RPBE on rescaled PBEsol geometries run on Pt in Fm-3m, (553) surface, unreconstructed, vicinal to (111) (remark: not checked against measurements) finished: work function = 5.35 eV [measured: Pt (fcc, Fm-3m): work function 5.65 eV (298 K)]
HSE06 run on 4H-silicon carbide, carbon self-interstitial neighboring a chlorine-on-carbon substitution, at a hexagonal (h) C lattice site, total spin moment 1 μB in the 0 charge state and 0 μB in the -1 charge state (remark: it has rearranged away from the named sites; such values missed their lab check) finished: emission width at 0 K (hole capture at charge -1) = 0.46 eV
HSE06 run on germanium, silicon on a lattice site neighboring arsenic on a lattice site, exp. lattice, q = +1, C3v finished: mean distance from Si to 3 Ge neighbours (for the defect's Si, 64-site cell, one k-point) = 2.412 Å
rev-vdW-DF2 run on silanol-terminated alpha-quartz SiO₂(0001) (9.7 OH nm⁻², all geminal), ordered monolayer of the silanetriol C11H27NO3Si (O-H* + R-Si(OH)3 → O-Si(OH)2R* + H2O, R = 11-aminoundecyl), coverage 3.25 molecules nm⁻², 2 per surface cell (remark: this kind of calculation missed its lab check; the silanes aren't cross-linked) finished: monolayer thickness (from the uncoated surface's top atom to the molecules', not counting H) = 11.2 Å
r²SCAN + Kubo-Greenwood on PBEsol geometries run on tungsten in Im3̄m, No. 229, randomly distributed substitutional F on W sites, c = 12.0/100 per lattice site, no phonons, direction-averaged (remark: spin-orbit coupling, which is left out, would probably raise it; the lattice partly rebuilt itself on relaxing) finished: residual resistivity = 116 μΩ cm, residual resistivity per defect concentration = 9.7 μΩ cm per % of sites
HSE06 run on baddeleyite-type hafnium oxide, technetium-on-hafnium substitution, charge +1, spin 1, about C1 symmetry, nucleus: O with 1 Tc at 2.13 Å, 3 Hf at 2.19 to 2.27 Å and 2 O at 2.42 to 2.44 Å, 2.13 Å from the atom with the most spin finished: net p spin on the atom (in its PAW sphere) = -0.017 electrons
RPBE molecular dynamics run on reconstructed β-Si₃N₄(0001) surface, free of adsorbates, one impact of a neutral 5 eV H atom, perpendicular incidence, aimed at a spot 0.1 Å from the uppermost Si, trajectory missing an Si 0.6 Å below the top by 0.10 Å and an N at the top by 1.66 Å, substrate temperature 0 K (remark: not checked against measurements; one trajectory, not a mean) finished: greatest depth of the H (below the host's highest atom, negative above it) = -0.36 Å, greatest recoil energy of any of the slab's atoms = 0.38 eV
r²SCAN-D4//ωB97X-D3(BJ) run on gas-phase dissociative ionization e⁻ + SeMe(SMe) → SeMe + SMe⁺ (rearranged) + 2 e⁻ (remark: not checked against measurements) finished: thermochemical threshold energy at 0 K = 10.33 eV
LAK on r²SCAN geometries run on non-crystalline Ga-Zn oxide of metal composition Ga:Zn = 1:1, O atom (bonded to 3 Ga; to 2 Ga without the defect; 3.59 Å from the defect) at an O vacancy holding one H (charge +1; as H on metal; the missing O was bonded to 2 Ga and 1 Zn; nearest metals Zn at 1.9 Å, Ga at 2.0 Å, Ga at 3.1 Å, Zn at 3.3 Å and Zn at 3.5 Å) (remark: such values missed their lab check; a learned potential made the glass; the sign means little, as η is near 1) finished: quadrupole coupling C_Q of ¹⁷O = 5.16 MHz
r²SCAN+rVV10//rev-vdW-DF2 run on acetylacetonate transfer from adsorbed Al(N(CH₃)₂)(acac) to the Al/Ru-terminated RuAl(110) surface leaving adsorbed Al(N(CH₃)₂), acac: acetylacetonate (remark: this method puts whole depositions too far uphill; the slab's lower magnetic state isn't used) finished: reaction energy (each species adsorbed separately) = 0.67 eV
HSE06-D3(BJ) run on bare AlN(101̄0) surface with no adsorbates, band of the antisymmetric deformation of CH3 bonded to N (mixed with the umbrella of CH3 bonded to N; 17 modes per cell) at the reacting site after the step Hf(NMe2)4 → Hf(NMe2)3* + NMe2*, 0.9 nm² supercell (remark: not checked against measurements; this method's intensities are noisy here, and weak ones by twofold or more; the product may have lower forms) finished: infrared intensity (per cell, field normal to the surface) = 26 km/mol
CCSD(T)//ωB97X-D3(BJ) run on protonolysis reaction SiCl₄(g) + (CH₃)₂NNH₂(g) → SiCl₃NHN(CH₃)₂(g) + HCl(g) finished: reaction enthalpy at 298 K = 4.6 kJ/mol
rev-vdW-DF2 run on Al(C₂H₅)₃ on CH₃-covered, Al-terminated Al₃Ta(110) (CH₃ coverage 7.2 nm⁻²), 1.4 nm² surface supercell (remark: it may split as it lands; the layer has a lower arrangement that the search missed) finished: net Bader charge on the adsorbate = -0.02 e, work function change on adsorption = 0.09 eV, highest harmonic wavenumber of the adsorbate = 2985 cm-1
r2SCAN run on O vacancy with added H near the amorphous La₂O₃/amorphous SiO₂ interface, a-SiO₂ side of interface 1, d = 6.0 Å (remark: one site in one model; not checked against measurements) finished: passivation reaction energy (negative if exothermic) exchanging atoms with H2 molecules (Fermi level at mid-gap of amorphous La2O3) = 0.59 eV
r2SCAN run on amorphous In-Ga-Zn-O (In:Ga:Zn = 4:2:3), O atom (neighbours In at 2.06 Å (which has 3 O), In at 2.15 Å (6 O), In at 2.18 Å (5 O), In at 2.23 Å (5 O); 4.28 Å from the defect) at an O vacancy holding one H (charge 0; as H on metal; the missing O was bonded to 2 In and 1 Zn; nearest metals Zn at 1.8 Å, In at 1.8 Å, In at 3.3 Å, Ga at 3.5 Å and In at 3.5 Å) (remark: a learned potential made the glass; it may ionize in a larger cell; this form is never the stable one in HSE06) finished: net s spin on the atom (in its PAW sphere) = 0.009 electrons, net p spin on the atom (in its PAW sphere) = 0.059 electrons
r²SCAN with HSE06 band edges run on ordered Ga₀.₈₇₅Al₀.₁₂₅As in F4̄3m, No. 216, bismuth-on-aluminum substitution, chemically ordered alloy (remark: a further charge may be stable) finished: highest stable charge = 2 e, lowest stable charge = 0.00 e
r²SCAN+rVV10 run on Rh on Pt's site beside a vacancy of Se in free-standing monolayer 1T-PtSe2 (remark: depends on the cell's size; not checked against measurements) finished: formation energy when neutral (from fcc Rh, fcc Pt and solid Se) = 2.16 eV
PBEsol on HSE06 geometries run on rutile titanium dioxide, vanadium-on-titanium substitution, charge -1, spin 1, about D2h symmetry, nucleus: Ti with 6 O at 1.92 to 2.02 Å, 3.54 Å from the atom with the most spin, mean of 4 alike finished: net spin on the atom (in its Voronoi cell) = 0.040 electrons
RPBE on rescaled r²SCAN geometries run on platinum dialuminide in Fm3̄m, No. 225, freestanding 1.25-nm-thick (110)-oriented thin film, conduction along [001] at 300 K, 6 atomic planes thick (remark: not checked against measurements) finished: ballistic conductance per width = 12.3 G₀/nm, ballistic conductance per cross-sectional area = 0.751 ×10¹⁵ S/m², ratio to the bulk's ballistic conductance per area = 0.836, ratio to the bulk's conductivity (at the same constant relaxation time) = 0.647
HSE06 on r²SCAN geometries run on F-43m AlAs containing 6.8×10²⁰ cm⁻³ of Si_As defects (3.12% of As sites), periodic dopants in charge state q = 0, undoped lattice parameters from r2SCAN, w/o SOC (remark: this method missed its lab check) finished: calculated change in the band gap (undoped host with as many holes in jellium) = 0.004 eV, optical effective mass (undoped host with as many holes in jellium) = 0.529 m_e, unscreened plasma energy (undoped host with as many holes in jellium) = 1.33 eV
LAK on r²SCAN geometries run on a-InGaZnO₄ (cooling rate 270 K/ps), O atom (bonded to 2 In and 2 Zn; to 2 In and 1 Zn without the defect; 2.73 Å from the defect) at an O vacancy with one H 3.0 Å away (charge -1; as H on metal; the missing O was bonded to 1 In, 1 Ga and 1 Zn; the metals nearest to the vacant site are Zn at 1.6 Å, In at 2.0 Å, Ga at 2.5 Å, Zn at 3.1 Å and Zn at 3.5 Å) (remark: such values missed their lab check; a learned potential made the glass; it may ionize in a larger cell; metals trap two of the electrons, and in HSE06 such forms are almost never as stable as charge +1; includes a lasting rearrangement of the glass) finished: quadrupole coupling C_Q of ¹⁷O = 1.09 MHz
r²SCAN ΔSCF run on non-crystalline In-Zn oxide of metal composition In:Zn = 1:5, Zn atom (neighbours O at 1.95, 1.95 and 2.02 Å; H at 1.68 Å; nearest metal Zn at 3.02 Å; 1.68 Å from the defect) at an O vacancy holding two H (charge 0; as two H on metals; the missing O was bonded to 2 In and 2 Zn; nearest metals Zn at 1.9 Å, In at 2.2 Å, In at 2.5 Å, Zn at 2.7 Å and Zn at 3.6 Å) (remark: not checked against measurements; a learned potential made the glass) finished: core-level Zn 2p binding-energy shift (relative to its element's mean in the defect-free film) = 0.10 eV
HSE06 on r²SCAN geometries run on non-crystalline In-Ga oxide of metal composition In:Ga = 1:2, O atom (bonded to 3 In and 1 Ga; 3.55 Å from the defect) at interstitial H (charge +1; as a hydroxyl; nearest metals Ga at 2.3 Å, In at 2.7 Å, Ga at 3.1 Å, In at 3.3 Å and Ga at 3.3 Å) (remark: such values missed their lab check; a learned potential made the glass) finished: quadrupole coupling C_Q of ¹⁷O = -2.84 MHz
RPBE-D3//r²SCAN+rVV10 run on SiH(NMe2)3 adsorbed on hydroxylated β-Ga2O3(010), with 5.8 terminal OH and 5.8 bridging OH per nm², molecularly adsorbed at 0.73 per nm² (remark: not checked against measurements) finished: adsorption energy (negative if bound) = -0.90 eV
rev-vdW-DF2//r²SCAN+rVV10 run on initially clean Rh(111) after adsorption of 1.3 O atoms per nm², reaction H2O(g) → O(surface) + H2(g), surface unit cell of 0.75 nm² (remark: r2SCAN+rVV10 missed its lab check; its electronic state is in doubt; r2SCAN+rVV10's magnetism here may be an artefact) finished: mean reaction energy (from zero up to this coverage) = 0.21 eV
ωB97X-D3(BJ) run on transition state of the gas-phase protolysis Nb((CH3)3CN)(N(CH3)2)3 + N2H4 → Nb((CH3)3CN)(N(CH3)2)2(NH2NH) + HN(CH3)2, singlet PES finished: Nb-N distance (breaking bond) = 2.27 Å, Nb-N Mayer bond order (breaking bond) = 0.48, H-N distance (breaking bond) = 1.19 Å, H-N Mayer bond order (breaking bond) = 0.58, Nb-N distance (forming bond) = 2.28 Å, Nb-N Mayer bond order (forming bond) = 0.64
RPBE on rescaled r²SCAN geometries run on molybdenum phosphide in P6̄m2, No. 187, freestanding 3.02-nm-thick (0001)-oriented thin film, 19 atomic layers, Mo-terminated on both sides, ordered N adlayer of 5.5 atoms/nm² on the top surface, T = 300 K, transport along [11̄00] (remark: not checked against measurements) finished: ballistic conductance per width (Fermi level shifted by -0.2 eV) = 20.1 G₀/nm, ballistic conductance per width (Fermi level shifted by -0.1 eV) = 20.1 G₀/nm, ballistic conductance per width (Fermi level shifted by +0.1 eV) = 19.3 G₀/nm, ballistic conductance per width (Fermi level shifted by +0.2 eV) = 18.5 G₀/nm
r2SCAN run on alpha-alumina in R3̄c, No. 167, fluorine-on-oxygen substitution neighboring a carbon-on-aluminum substitution, charge +3, C1 symmetry, local vibrational mode: the 2nd highest of 3 (remark: its lab check passed, but had no case like this) finished: isotope shift of the harmonic wavenumber (¹³C in place of ¹²C at the defect's C) = -40.6 cm-1, isotope shift of the harmonic wavenumber (¹⁸O in place of ¹⁶O at an O 1.30 Å from the defect's C) = -10.1 cm-1
r2SCAN run on pentatitanium trisilicide in P6₃/mcm, No. 193, Y impurity, chemical potentials bounded by the elemental phases or spontaneous vacancy formation, competing compounds not considered (remark: this method missed its lab check; this route is in doubt) finished: equilibrium activation energy of diffusion by Ti vacancies, from its most stable site (Ti-rich) = 5.72 eV, equilibrium activation energy of diffusion by Ti vacancies, from its most stable site (Si-rich) = 4.42 eV
PBEsol on HSE06 geometries run on silicon, selenium on a lattice site neighboring platinum on a lattice site, charge 0, spin 1, about C3v symmetry, nucleus: Si with 4 Si at 2.36 Å, 7.7 Å from the atom with the most spin, mean of 6 alike (remark: the ground state is unsure; a mean over unlike nuclei or directions; not a gapped ground state in this method; sensitive to the k-mesh; rough, as it's sensitive to the k-mesh; the isotropic part lacks core polarization) finished: isotropic ²⁹Si hyperfine coupling a = -1.13 MHz, axial ²⁹Si hyperfine coupling b (A∥ = a + 2b) = -0.48 MHz
HSE06-D3(BJ)//r²SCAN+rVV10 with a ωB97M-V cluster correction run on Si₀.₅Ge₀.₅(100)(2×1) with two Cl per dimer (one on each atom), etch step (*Si)GeCl3 + *Ge-Cl → *Si + *Ge + GeCl4(g) (GeCl4 leaving, with a neighbour's Cl; once the site has reacted with 2 Cl2), at the Ge that starts bonded to Cl at 2.18, Cl at 2.18, Cl at 2.19, Cl at 2.78 and Si at 2.53 Å, whose 2.53 Å bond breaks, 1.22 nm² cell (remark: r2SCAN+rVV10 missed its lab check on barriers; a higher saddle may lie on the way; includes the strain of a crowded layer; one random arrangement of the alloy; the saddle covers only a later part of the step) finished: overall barrier (largest rise from any state to a later one, desorption included) = 0.31 eV
r2SCAN run on zinc oxide, zinc vacancy neighboring a sulfur-on-oxygen substitution, charge -2, Cs symmetry, local vibrational mode: the highest of 4 found about its light atoms, in a phonon gap finished: share of the mode's kinetic energy (on the defect's S) = 0.67, share of the mode's kinetic energy (on a Zn 2.24 Å from the defect's S) = 0.12, share of the mode's kinetic energy (on a Zn 2.23 Å from the defect's S) = 0.10, angle of the motion from the c axis (for the defect's S) = 89 degrees